HfZr3O8 [Pmm2], ε_biax = +2% in the (100) plane by PBEsol -> hole mass (harmonic mean over directions) 1.206 m_e, energy relative to the unstrained cell 7.167 meV/atom, mean in-plane stress, positive in tension 5.260 GPa
Cd3SeTe2 [Imm2], ε_biax = +2.25% in the (001) plane by PBE -> hole mass (harmonic mean over directions) 0.103 m_e, energy relative to the unstrained cell 4.157 meV/atom, mean in-plane stress, positive in tension 0.851 GPa
Ga5P2As3 [Cm], under uniaxial strain of +1.5% in the [100] direction by PBEsol -> hole mass (harmonic mean over directions) 0.123 m_e, energy relative to the unstrained cell 1.926 meV/atom, uniaxial stress, positive in tension 2.018 GPa
hexagonal lanthanum oxide, ε_biax = -3% in the (11-20) plane by PBE (remark: doubtful) -> hole mass (harmonic mean over directions) 1.720 m_e